Calculated properties

Formula, Symmetry, Case, Method, Number of Al lattice sites left unoccupied, Number of As lattice sites left unoccupied, "Residual misplaced atom count (interstitial, shifted or anti-site)", Like-atom replacement count, Final displacement of the primary knock-on atom [Å]
AlAs, F-43m, "recoiling Al atom, bonded to 4 As, 144-atom cell at 0 K, kicked along [-1 0.15 0.55], 46° from pointing at a bonded neighbour, on a line that passes 1.1 Å from the As atom 4.6 Å ahead, one trajectory after a recoil of 29.7 eV", r²SCAN molecular dynamics, 1, 1, 3, 1, 5.5